Calculated properties

r²SCAN gives BAs grown at 900 °C (anion share 0.4) with Be at a doping level of 10^18.78 cm⁻³ (remark: in holes, at the solubility limit) a log10 of the doping limit per cm³ of 19.52.